DFT results

| Formula | Space group | Theory | Result |
|---|---|---|---|
| Rh₆In₂C | Fm3̄m, #225 | r²SCAN | mean net atomic charge of Rh from Bader analysis -0.18 e; mean net atomic charge of In from Bader analysis 0.85 e; mean net atomic charge of C from Bader analysis -0.62 e |
| Rb₂TlAcF₈ | P2/m, #10 | r²SCAN | hull distance 69 meV/atom; energy of cohesion 4.35 eV/atom; density 5.77 g/cm3; E_form (SOC) -3.158 eV/atom |
| AmTiSiO₅ | Cc, #9 | r2SCAN+U | me* along b 14 m0; electron mass parallel to the a-axis 23 m0 |
| Tl₂TbErSe₄ | P2/m, #10 | r2SCAN+rVV10 | formation energy from the elements -1.60 eV/atom |